Computed values

Task: estimate the PET-OMat-S (machine-learned potential) result for Ag$_4$TiTe$_2$S$_2$ (No. 5).
Answer: compression modulus 38 GPa

Task: estimate the r2SCAN meta-GGA result for ordered HgSe$_{0.75}$Te$_{0.25}$ (No. 8).
Answer: compression modulus 44 GPa

Task: estimate the DFT (PBEsol) result for BaIrCuZn (No. 160).
Answer: compression modulus 70 GPa

Q: What does MACE-MPA-0 (machine-learned potential) give for Ti$_3$Mn$_2$Fe (No. 123)?
A: The compression modulus is 175 GPa.

Q: What does r2SCAN meta-GGA give for PdCo2InSb (P3m1)?
A: The compression modulus is 141 GPa.

Task: estimate the DFT (PBEsol) result for In$_5$GaAs$_6$ (No. 157).
Answer: compression modulus 57 GPa

Q: What does HSE06 hybrid DFT give for LaAuZnAl2 (I-4m2)?
A: The compression modulus is 85 GPa.

Q: What does DFT (PBEsol) give for Sr$_2$AgAuCo$_2$Si$_4$ (No. 21)?
A: The compression modulus is 99 GPa.